DFT results

crystal  symmetry  system  method  remark  result
tungsten hexaazide (W(N₃)₆)  P3̄, #147  C_N  r2SCAN+rVV10, against HSE06's band edges  -  deepest defect level measured from the nearest band edge 1.27 eV; donor level below the CBM 1.47 eV; dopant acceptor level above the VBM 1.45 eV
ScSe₂  C2/m, #12  Mgᵢ  a hydrogen-like model (on r2SCAN's band mass)  a hydrogen-like estimate  deepest defect level measured from the nearest band edge 0.09 eV
alpha-stannous fluoride  C2/c, #15  Hᵢ  r2SCAN+rVV10, against HSE06's band edges  -  deepest defect level measured from the nearest band edge 1.77 eV; donor level below the CBM 1.77 eV; acceptor ionization energy 2.01 eV; defect formation energy of interstitial hydrogen in the +1 charge state for EF at the top of the valence band -0.38 eV
Bi₂Ca₄O  I4/mmm, #139  Hᵢ  r2SCAN+rVV10, against HSE06's band edges  -  deepest defect level measured from the nearest band edge 0.32 eV; donor level below the CBM 1.10 eV; acceptor ionization energy 0.32 eV; defect formation energy of interstitial hydrogen in the +1 charge state for EF at the top of the valence band 1.34 eV
ordered Sn₀.₅Ge₀.₅Te  Pm, #6  P_Te  a hydrogen-like model (on r2SCAN+rVV10's band mass)  a hydrogen-like estimate  deepest defect level measured from the nearest band edge 0.00 eV; P acceptor level above the valence band maximum 0.00 eV
O₃SnTa  C2, #5  Coᵢ  r2SCAN, against HSE06's band edges  -  deepest defect level measured from the nearest band edge 0.03 eV
In₂P₄Sr₃  Pnnm, #58  Hᵢ  r2SCAN+rVV10, against HSE06's band edges  -  deepest defect level measured from the nearest band edge 0.29 eV; donor level below the CBM 0.29 eV; acceptor ionization energy 1.04 eV; defect formation energy of interstitial hydrogen in the +1 charge state for EF at the top of the valence band 0.37 eV
silver metaborate (AgBO₂)  Cc, #9  N_O  r2SCAN, against HSE06's band edges  -  deepest defect level measured from the nearest band edge 1.30 eV; acceptor ionization energy 1.47 eV; classical barrier for nonradiative carrier capture 0.33 eV; acceptor PL peak energy 0.81 eV
barium pentatitanate (BaTi₅O₁₁)  P2₁/c, #14  Znᵢ  r2SCAN, against HSE06's band edges  -  deepest defect level measured from the nearest band edge 0.50 eV
BeCd₄Te₅  I4̄, #82  Na_Cd  r2SCAN+rVV10, against HSE06's band edges  -  deepest defect level measured from the nearest band edge 0.17 eV; dopant acceptor level above the VBM 0.17 eV
As₄BeCdSi₂  I4̄, #82  Ge_As  r2SCAN, against HSE06's band edges  -  deepest defect level measured from the nearest band edge 0.60 eV; Ge acceptor level above the valence band maximum 0.60 eV
ordered InAs₀.₂₅P₀.₇₅  P4̄3m, #215  Hᵢ  r2SCAN+rVV10, against HSE06's band edges  -  deepest defect level measured from the nearest band edge 0.10 eV; donor level below the CBM 0.10 eV; acceptor ionization energy 1.04 eV; defect formation energy of interstitial hydrogen in the +1 charge state for EF at the top of the valence band 0.90 eV
Tl2Re3Se6  C2/c  As on Se's site  r2SCAN+rVV10, against HSE06's band edges  -  deepest defect level measured from the nearest band edge 0.60 eV; acceptor ionization energy 0.60 eV; classical barrier for nonradiative carrier capture 0.83 eV; acceptor PL peak energy 0.76 eV
magnesium heptaboride (MgB₇)  Imma, #74  Na_Mg  r2SCAN, against HSE06's band edges  -  deepest defect level measured from the nearest band edge 0.79 eV; dopant acceptor level above the VBM 0.79 eV
In3AlO6  R-3  interstitial Ni  r2SCAN, against HSE06's band edges  -  deepest defect level measured from the nearest band edge 0.50 eV
Na3Ca3AlP4  P63mc  Si on P's site  r2SCAN, against HSE06's band edges  -  deepest defect level measured from the nearest band edge 0.83 eV; dopant acceptor level above the VBM 0.83 eV